First-principles data

## Si (001) (2×1 phase, H-capped elsewhere), gain peak (mostly the antisymmetric stretch of H bonded to B and Si) in the infrared difference spectrum (after less before, reacting groups only, field normal to the surface, 20 cm-1 line width) of the step B2H6(g) → BH3* + BH3(g) (at the two atoms of one dimer (bare Si and bare Si)), cell area 2.4 nm²
r²SCAN+rVV10 results
remark: not checked against measurements; this method's intensities are noisy on Si and Ge, and weak ones by twofold or more; the product may have lower forms
infrared intensity gained (per cell, as that of one line of the same height): 1.4 km/mol

## amorphous SiO2 with a surface OH density of 4.1 nm⁻², gain peak (mostly the O-H stretch of weakly hydrogen-bonded OH bonded to Si) in the infrared difference spectrum (after less before, reacting groups only, field normal to the surface, 20 cm-1 line width) of the step O-H* + Si(nPr)Cl3 → O-Si(nPr)Cl2* + HCl, cell area 1.5 nm²
r²SCAN+rVV10 results
remark: not checked against measurements; one small patch, and a learned potential made the glass; the product may have lower forms
infrared intensity gained (per cell, as that of one line of the same height): 13 km/mol